First-principles data

a mean-field microkinetic model on r2SCAN+rVV10//rev-vdW-DF2 (worse than guessing on published processes) run on thermal atomic layer deposition of CoAl from Co₂(CO)₈, followed by Al(CH₃)₃ and then H₂, on the mixed Al/Co-terminated CoAl(110) surface, doses: 10 Pa for 2 s then 100 Pa for 10 s then 100 Pa for 10 s, with 5 s purges (remark: this model missed its lab check; growth from the precursor alone may be false; the model has no sink for the precursor's carbon, so any that stays limits growth; the slab's lower magnetic state isn't used; unlimited, CVD-like growth from an endless supply of gas, off the film's composition, with solid C favoured; not yet steady) finished: net Al deposition per ALD cycle at 100 °C = 0.00 atoms/nm², net Co deposition per ALD cycle at 100 °C = 0.27 atoms/nm²
r2SCAN-D4//ωB97X-D3(BJ) run on gas-phase electron-impact dissociative ionization e + GaBr₃(CO) → GaBr₂(CO)⁺ + Br + 2e (remark: not checked against measurements) finished: thermochemical threshold at 0 K = 10.96 eV
r²SCAN run on Ta at the coincidence interface of Mo(110) with β-Si3N4(0001), one solute atom per 1.05 nm², matched at 15:2 surface cells, rotated by 19.5°, Si3N4 strained by 3.6% and 1.5% (remark: this method missed its lab check; an idealized interface, with no sites tried inside the Si3N4; includes a transfer of charge that parted faces wouldn't have) finished: ΔW_sep per solute atom (Rice-Wang), solute on the Si₃N₄ fracture surface, negative for embrittlement = 0.63 eV, shift in the work of separation per unit interface area due to segregation, for cleavage leaving the solute on Si₃N₄ = 0.10 J/m^2
RPBE//r2SCAN+rVV10 run on a-InGaZnO₄ with 6.9 OH/nm², reaction O-H* + O-HfCl3* → (O)2HfCl2* + HCl (later ligand exchange; following O-H* + HfCl4 → O-HfCl3* + HCl; the grafted Hf is bonded to one O and one OH of the surface), 1.16 nm² surface cell (remark: not checked against measurements; one patch of a glass that a learned potential made) finished: energy change of reaction, final state = separated products = 1.05 eV, reaction energy to separated products at the most favourable site found = 0.56 eV
HSE06 run on 4H-silicon carbide, carbon-site vacancy, 4H polytype, charge +1, spin 1/2, on the quasi-cubic site of C, about Cs symmetry, nucleus: C with 4 Si at 1.86 to 1.89 Å, 4.87 Å from the atom with the most spin, mean of 4 alike finished: principal ¹³C hyperfine coupling constant of smallest magnitude = 15.5 MHz, ¹³C hyperfine tensor eigenvalue with the second-largest absolute value = 15.8 MHz, principal ¹³C hyperfine coupling constant of largest magnitude = 23.7 MHz, core contribution to A_iso(¹³C) = -2.22 MHz
PBEsol + Boltzmann transport with a constant mean free path run on tetragonal NiLaSi in I4₁md, structure optimized with r2SCAN (remark: the same calculation in r2SCAN missed its lab check) finished: n_H(295 K) from the magnitude of the mean Hall coefficient = 3.54 ×10²² cm⁻³, Hall mobility at 295 K divided by the mean free path in nm = 0.834 cm2/V·s
optB88-vdW//r2SCAN+rVV10 run on clean Mo(110), MoCl5 adsorbed on a full inhibitor layer of acetic acid (bound by AcOH → C2H3O* + O* + ½ H2; 3.9 per nm²), 1.54 nm² supercell (remark: not checked against measurements) finished: non-dissociative adsorption energy (negative if bound) = -2.01 eV
r2SCAN ΔSCF on r2SCAN+rVV10 geometries run on Ir(111), with a quarter layer of O in fcc hollows (2×2), Cl atom (bonded to Ir of the surface) of reacted Si2Cl6 (split into Cl2Si (on Ir and O), Cl3OSi (with O from the slab, on Ir) and Cl (on Ir)), coverage 0.98 per nm² (remark: its lab check passed, but had no case like this; other products may be lower) finished: Cl 2p3/2 binding energy (referenced to the Fermi level, calibrated to one measured line) = 196.94 eV